{"compound": "Sb10Se3", "space_group": "R-3m, #166", "method": "r2SCAN+rVV10", "nearest neighbours (Sb–Se) [Å]": 2.84, "nearest neighbours (Sb–Sb) [Å]": 2.89}
{"compound": "NaGdGeO4", "space_group": "Pnma", "method": "DFT-HSE06", "calculated least direct gap [eV]": 5.54}
{"compound": "Li2La3CmSb2O12", "space_group": "P1, #1", "method": "DFT-r2SCAN", "other spins edge below the valence band top [eV]": 0.52, "other spins edge above the conduction band bottom [eV]": 0.06}
{"compound": "GaNi2Sc2", "space_group": "Cmmm, #65", "method": "DFT-r2SCAN", "colour CIELAB (L*)": 78, "colour CIELAB (a*)": 2, "colour CIELAB (b*)": 4, "colour CIELAB (C*)": 4}
{"compound": "O9SiTi2Y2", "space_group": "C2/m, #12", "method": "DFT-r2SCAN", "volume [Å³ per atom]": 12}
{"compound": "PdPtSi2", "space_group": "P2_1/m, #11", "method": "DFT-r2SCAN", "permittivity at 633 nm (ε1)": 6.0, "permittivity at 633 nm (ε2)": 15}
{"compound": "NiPd5", "space_group": "P4/mmm, #123", "method": "DFT-r2SCAN", "resistivity times mean free path along worst axis [×10⁻¹⁶ Ω m²]": 9.35, "spin polarisation of current [%]": 21}
{"compound": "As2SbSr4", "space_group": "I-42d, #122", "method": "r2SCAN+rVV10", "resistivity times mean free path along worst axis [×10⁻¹⁶ Ω m²]": 38.1}
{"compound": "K4O4Ti", "space_group": "P-1, #2", "method": "DFT-r2SCAN", "volume [Å³ per atom]": 19}
{"compound": "LiTeF5", "space_group": "Cc", "method": "DFT-HSE06", "calculated least direct gap [eV]": 7.22, "calculated band gap with spin-orbit coupling [eV]": 6.97, "calculated least direct gap with spin-orbit coupling [eV]": 7.12}
{"compound": "La4RhIrSe2", "space_group": "P2/m", "method": "r2SCAN+rVV10", "interband ε2 (0.5 eV)": 5.4, "interband ε2 (0.75 eV)": 6.6, "interband ε2 (1 eV)": 7.7, "interband ε2 (1.25 eV)": 3.7, "interband ε2 (1.5 eV)": 8.2, "interband ε2 (2 eV)": 8.1}
{"compound": "CuLa3Se7Sn", "space_group": "P6_3, #173", "method": "DFT-HSE06", "calculated band gap [eV]": 2.2}